Simulation summary

Formula & Space group & System & observed & Functional & Remark & Result \\
\hline
Ni2AgCu5 & C2/m & +1% biaxial strain in the (010) plane & - & r²SCAN & doubtful & E_strain 1.945 meV atom⁻¹; mean in-plane normal stress in the tension-positive convention 2.634 GPa \\
Rb2SiH6 & Fm-3m & -3% biaxial strain in the (111) plane & - & GGA-PBEsol & - & effective mass of electrons 0.43 m_0 \\
C8H8OSe2 & P-1 & - & - & PBEsol+D3(BJ) & - & direction-averaged hole mass mh (harmonic mean) 2.530 m_0 \\
ZnIn2GeN4 & I-42m & - & - & GGA-PBEsol & - & second-order elastic constant C33 208.5 GPa; second-order elastic constant C44 99.48 GPa; Poisson's ratio νH in the Hill approximation 0.305; polycrystalline longitudinal elastic wave velocity vl 6.095 km/s; shear sound speed (polycrystalline) 3.227 km/s; elastic Debye temperature θD 453.6 K \\
TiSe5 & Cmcm & at 1.5 GPa & - & r2SCAN+D3(BJ) & - & mean atomic volume 23.1 Å3/atom \\
Ga4Se3S & P63mc & +2.4% uniaxial strain along [1-100] & - & r2SCAN+D3(BJ) & - & effective mass of electrons 0.17 m_0 \\
tungsten(IV) selenide (WSe2) & P-6m2 & at 1.5 GPa & WSe2 (P63/mmc) at ambient pressure: density 9.2 g/cm³ & r2SCAN+rVV10 & - & cell length a 3.288 Å; c-axis length 19.87 Å; density ρ 9.150 g/cc; average nearest-neighbour interatomic distance 2.528 Å; shortest W–neighbor distance in the first coordination shell 2.528 Å; maximum distance from W to its first-shell neighbors 2.529 Å \\
TaMoRu3Co3 & P-4m2 & +0.75% shear strain between [100] and [001] & - & GGA-PBEsol & - & density of states N(E) averaged over approximately EF ± 0.2 eV 0.929 states/eV per atom; E_strain 0.440 meV atom⁻¹; shear stress 1.462 GPa \\
C15 TaCo2 & - & - & - & EAM (force field) & - & incompressibility 191 GPa \\
B3 beryllium telluride & - & -0.8% biaxial strain in the (111) plane & - & HLE17 & - & effective mass of electrons 0.41 m_0 \\
Ge3Bi2Te6 & R3m & at 2 GPa & - & optPBE-vdW & - & density of states N(E) averaged over approximately EF ± 0.4 eV 0.268 states/eV per atom \\
CrPd2Ni & I-4m2 & - & - & SevenNet-l3i5 (machine-learned potential) & - & mean atomic volume 13.7 Å3/atom \\